Calculated properties

At the HSE12s level, GaNaK₂H₆ (Fm3̄m) (remark: doubtful: the cell and its end members may not have kept one structure) shows an enthalpy of mixing ΔH_mix from the Fm3̄m end members K₃GaH₆ and Na₃GaH₆ of -68.17 meV per atom.
At the mBEEF level, a neutral B interstitial (Bᵢ) in RuV₂ (I4/mmm) (27-atom cell) shows a DOS within ~0.4 eV of E_F of 0.802 states/eV per atom.
At the DFT-r2SCAN level, a neutral As-on-S antisite (As_S) (site 1 of 2) in La₄GeAsS₂ (P2/m) (32-atom cell, from the pure elements) shows a formation energy of 1.42 eV.
According to GAM, ordered CsHgBrI₁.₅Cl₀.₅ (Pm) has a mean atomic volume of 48.9 Å^3/atom.
According to DFT-r2SCAN, Ni7Ge (P-6m2) has an a of 4.953 Å and a c-axis lattice parameter of 8.141 Å.
According to DFT-PBEsol, the (110) facet of Ga₄Rh₅Fe (P4/mmm) (6.3 Å film) has a DOS within ~0.2 eV of E_F of 0.569 states/eV per atom, a spin polarization P close to the Fermi level of -11.25 % and a largest local magnetic moment (spin contribution) of 3.253 Bohr magnetons.
At the DFT-HSE06 level, a (100) film of Sr2Pd2Bi3 (about 11 Å thick (on the ordered crystal's own axes), with Sb for the outermost Bi) shows a calculated E_g of 0.00 eV.
At the r2SCAN50 level, a neutral S interstitial in MgZn7SSe7 (Cm) (32-atom cell) shows a calculated width of the largest electronic gap close to E_F of 4.965 eV and a calculated energy separation between the highest filled and lowest empty states of 4.965 eV.